amorphous mixed oxide of indium, gallium and zinc in the atomic proportions 3:2:1, In atom (bonded to 6 O; 2.60 Å from the defect) at interstitial H (charge -1; as a hydroxyl; nearest metals Ga at 2.6 Å, Ga at 2.6 Å, In at 2.6 Å, Ga at 2.6 Å and In at 2.7 Å) by LAK on r2SCAN geometries (remark: such values missed their lab check, which had only other elements; a learned potential made the glass; it may ionize in a larger cell; metals trap two of the electrons, and in HSE06 such forms are almost never as stable as charge +1; the sign means little, as η is near 1) -> ¹¹⁵In C_Q 229 MHz
InGaZnO₄ (amorphous, quench rate = 3 K/ps), In atom (bonded to 6 O at 2.09 to 2.33 Å), pristine structure from quench run 6 by LAK on r2SCAN geometries (remark: such values missed their lab check, which had only other elements; a learned potential made the glass) -> ¹¹⁵In C_Q 217 MHz
amorphous mixed oxide of indium, gallium and zinc in the atomic proportions 2:1:3, In atom (bonded to 6 O at 2.12 to 2.38 Å), pristine structure from quench run 6 by LAK on r2SCAN geometries (remark: such values missed their lab check, which had only other elements; a learned potential made the glass) -> ¹¹⁵In C_Q 176 MHz
In₂O₃ (amorphous), In atom (bonded to 5 O; 2.71 Å from the defect) at interstitial H (charge +1; as a hydroxyl; nearest metals In at 2.6 Å, In at 2.7 Å, In at 2.7 Å, In at 2.9 Å and In at 2.9 Å) by HSE06 on r2SCAN geometries (remark: such values missed their lab check, which had only other elements; a learned potential made the glass) -> ¹¹⁵In C_Q 166 MHz
amorphous In-Zn oxide (In:Zn = 1:5), In atom (bonded to 5 O; 2.83 Å from the defect) at an O vacancy holding two H (charge 0; as two H on metals; the missing O was bonded to 2 In and 2 Zn; nearest metals Zn at 2.1 Å, Zn at 2.1 Å, In at 2.2 Å, In at 2.8 Å and Zn at 3.2 Å) by HSE06 on r2SCAN geometries (remark: such values missed their lab check, which had only other elements; a learned potential made the glass) -> ¹¹⁵In C_Q 263 MHz
amorphous In-Zn oxide (In:Zn = 5:1), In atom (bonded to 6 O at 2.13 to 2.29 Å), defect-free, quenched sample 5 by r2SCAN with semicore states (remark: such values missed their lab check, which had only other elements; a learned potential made the glass) -> ¹¹⁵In C_Q 133 MHz
amorphous mixed oxide of indium, gallium and zinc in the atomic proportions 10:1:1, In atom (bonded to 6 O at 2.09 to 2.56 Å), pristine structure from quench run 7 by LAK on r2SCAN geometries (remark: such values missed their lab check, which had only other elements; a learned potential made the glass) -> ¹¹⁵In C_Q 182 MHz
amorphous mixed oxide of indium, gallium and zinc in the atomic proportions 3:1:1, In atom (bonded to 5 O; 2.47 Å from the defect) at an O vacancy (charge +2; the missing O was bonded to 4 In; nearest metals In at 2.2 Å, In at 2.4 Å, In at 2.5 Å, In at 2.8 Å and Zn at 3.3 Å) by LAK on r2SCAN geometries (remark: such values missed their lab check, which had only other elements; a learned potential made the glass; includes a lasting rearrangement of the glass) -> ¹¹⁵In C_Q 167 MHz
amorphous oxide of In and Zn in the atomic ratio 1:1, In atom (bonded to 6 O at 2.12 to 2.27 Å), pristine structure from quench run 6 by LAK on r2SCAN geometries (remark: such values missed their lab check, which had only other elements; a learned potential made the glass) -> ¹¹⁵In C_Q 97 MHz
amorphous In-Ga-Zn oxide (In:Ga:Zn = 4:1:1), In atom (bonded to 5 O; to 6 O without the defect; 2.43 Å from the defect) at an O vacancy (charge 0; the missing O was bonded to 2 In, 1 Ga and 1 Zn; nearest metals Zn at 1.7 Å, Ga at 1.7 Å, In at 2.4 Å, In at 2.4 Å and Ga at 3.3 Å) by HSE06 on r2SCAN geometries (remark: such values missed their lab check, which had only other elements; a learned potential made the glass) -> ¹¹⁵In C_Q 179 MHz
amorphous oxide of In and Ga in the atomic ratio 2:1, In atom (bonded to 5 O; 3.59 Å from the defect) at an O vacancy (charge 0; the missing O was bonded to 2 In and 1 Ga; nearest metals In at 1.9 Å, In at 2.1 Å, Ga at 2.2 Å, In at 3.6 Å and In at 3.6 Å) by r2SCAN (remark: such values missed their lab check, which had only other elements; a learned potential made the glass; it may ionize in a larger cell) -> ¹¹⁵In C_Q -264 MHz, asymmetry parameter of the nuclear quadrupole interaction 0.85
amorphous In-Ga oxide (In:Ga = 1:1), In atom (bonded to 6 O; 3.36 Å from the defect) at interstitial H (charge +1; as a hydroxyl; nearest metals In at 2.6 Å, In at 2.6 Å, In at 3.0 Å, In at 3.4 Å and In at 3.4 Å) by r2SCAN (remark: such values missed their lab check, which had only other elements; a learned potential made the glass; the sign means little, as η is near 1) -> ¹¹⁵In C_Q 143 MHz, asymmetry parameter of the nuclear quadrupole interaction 1
amorphous oxide of In and Zn in the atomic ratio 1:3, In atom (bonded to 4 O; to 5 O without the defect; 2.11 Å from the defect) at an O vacancy with one H 3.0 Å away (charge -1; as H on metal; the missing O was bonded to 1 In and 3 Zn; the metals nearest to the vacant site are Zn at 1.4 Å, Zn at 1.5 Å, In at 2.1 Å, Zn at 2.5 Å and Zn at 3.2 Å) by LAK on r2SCAN geometries (remark: such values missed their lab check, which had only other elements; a learned potential made the glass; it may ionize in a larger cell; metals trap two of the electrons, and in HSE06 such forms are almost never as stable as charge +1) -> ¹¹⁵In C_Q -164 MHz
amorphous oxide of In and Zn in the atomic ratio 2:1, In atom (bonded to 5 O; 3.12 Å from the defect) at interstitial H (charge -1; as H on metal; nearest metals Zn at 1.7 Å, In at 1.9 Å, In at 2.7 Å, In at 3.1 Å and In at 3.2 Å) by r2SCAN (remark: such values missed their lab check, which had only other elements; a learned potential made the glass; usually not the lowest form at this charge) -> ¹¹⁵In C_Q 54 MHz, asymmetry parameter of the nuclear quadrupole interaction 0.25
amorphous oxide of In and Ga in the atomic ratio 1:2, In atom (with a share of the trapped electrons; neighbours O at 2.15, 2.21, 2.26, 2.41 and 2.58 Å; nearest metal Ga at 2.79 Å; 1.75 Å from the defect) at an O vacancy (charge 0; the missing O was bonded to 2 In and 1 Ga; nearest metals Ga at 1.5 Å, In at 1.8 Å, In at 2.3 Å, Ga at 3.4 Å and Ga at 3.4 Å) by r2SCAN (remark: such values missed their lab check, which had only other elements; a learned potential made the glass) -> ¹¹⁵In C_Q -301 MHz, asymmetry parameter of the nuclear quadrupole interaction 0.84
amorphous oxide of In and Zn in the atomic ratio 1:2, In atom (bonded to 5 O; 2.68 Å from the defect) (the higher in coupling of 2 such) at interstitial H (charge -1; as a hydroxyl; nearest metals Zn at 2.5 Å, Zn at 2.6 Å, Zn at 2.6 Å, In at 2.7 Å and In at 2.7 Å) by r2SCAN (remark: such values missed their lab check, which had only other elements; a learned potential made the glass; it may ionize in a larger cell; metals trap two of the electrons, and in HSE06 such forms are almost never as stable as charge +1; includes a lasting rearrangement of the glass) -> ¹¹⁵In C_Q 471 MHz, asymmetry parameter of the nuclear quadrupole interaction 0.39